DFT results

Calculations on F at the Σ13 (31-40)[0001] symmetric tilt grain boundary in hcp Ru (most open Ru substitutional site, solute coverage 1/0.83 nm⁻²) with r2SCAN (remark: this method missed its lab check) yield a ΔE_seg (bulk Ru substitutional reference, negative = exothermic segregation) of -1.42 eV.